Simulation summary

trigonal FrNaAg$_{2}$Po$_{2}$ [P$\bar{3}$m1]
functional: r2SCAN+rVV10
average electron effective mass: 0.04 m_0

rhombohedral BiCrO$_{3}$ [R$\bar{3}$c]
functional: r2SCAN+U
electron effective mass for density of states calculations: 0.49 m_0
conduction band effective density of states N$_{c}$ at 300 K: 8.6e+18 per cm³
separation between the lowest conduction band and the next one of the same spin: 0.63 eV
hole mass: 1.5 m_0
effective hole mass for density of states calculations: 2.1 m_0
effective DOS N$_{v}$ (T = 300 K): 7.8e+19 per cm³

Ca2Ir2GaAl [Ibam]
functional: r2SCAN
bulk modulus B$_{0}$: 80 GPa

trigonal FeAu$_{2}$CrS$_{4}$ [P$\bar{3}$m1]
functional: r2SCAN shifted to the HSE06 gap
refractive index at 589 nm (E ⊥ c): 3.67
refractive index n$_{c}$ at 589 nm: 3.90

tetragonal K$_{3}$SeF$_{7}$ [P4/mbm]
functional: r2SCAN
calculated smallest direct gap: 4.77 eV

orthorhombic C$_{6}$H$_{9}$NO$_{3}$ [Pca2$_{1}$]
functional: r2SCAN+rVV10
minimum H–N interatomic distance: 1.02 Å
minimum C–H interatomic distance: 1.09 Å
minimum C–O interatomic distance: 1.19 Å

Ba1 Np1 Pd1 S3 [P2₁/m]
functional: HSE06
calculated band gap E$_{g}$: 0.00 eV

PbCrOsO6 [P312]
functional: r2SCAN
number of electrons in occupied 6s states per Pb atom: 1.8
Pb 6s-band center vs. VBM (occupied states): -6.19 eV
number of electrons in occupied 6p states per Pb atom: 0.8
Pb 6p-band center vs. VBM (occupied states): -4.51 eV
number of electrons in occupied 3d states per Cr atom: 4.0
Cr 3d-band center vs. VBM (occupied states): -2.75 eV

monoclinic Tl$_{2}$TiS$_{3}$ [P2$_{1}$/m]
functional: r2SCAN+rVV10 shifted to the HSE06 gap
index of refraction at 589 nm for light polarized 23° from the c-axis: 3.60
refractive index along the b axis at 589 nm: 4.06
refractive index at 589 nm for light polarized at 32° to a: 4.23

tetragonal SrRu$_{2}$Sb$_{2}$ [I4/mmm]
functional: HSE06
calculated E$_{g}$ (with SOC): 0.00 eV

BaAl2S4 [I422]
functional: r2SCAN+rVV10
shear modulus μ: 23.2 GPa
Young's modulus: 58.1 GPa
ν: 0.25
volumetric mass density: 3.01 g/cm^3
bulk modulus −V(∂P/∂V): 37.6 GPa
universal anisotropy index A^U: 0.56

orthorhombic WNi$_{6}$Pt$_{5}$ [Immm]
functional: r2SCAN
mean atomic volume: 13.0 Å3/atom